Computed values

[r2SCAN with HSE06 band edges] chalcopyrite BeSiAs2 in I-42d, As_Si, under the most favorable growth conditions for the defect: formation energy with Fermi level at valence band top (charge +1) = -0.01 eV, formation energy with Fermi level at valence band top (charge 0) = 1.05 eV, formation energy with Fermi level at valence band top (charge -1) = 2.56 eV
[RPA+ on r2SCAN's orbitals] AlN, chlorine diffusing interstitially, q=+1 (remark: this method missed its lab check): migration barrier (in all three dimensions) = 1.56 eV
[r2SCAN meta-GGA] ringwoodite (Mg2SiO4), (100)-oriented surface, outermost layer a half-occupied layer of Mg2O4, subsurface Si, Mg2O4 and Si: filled surface states above valence top = 1.86 eV, empty surface states below conduction bottom = 0.33 eV, tensile surface stress averaged over directions = -2.1 N/m
[r2SCAN meta-GGA] SiO2, vanadium diffusing interstitially, α-quartz, q=+2, unpaired electrons: 3 (remark: this method missed its lab check): migration barrier (along [0 0 1]) = 0.46 eV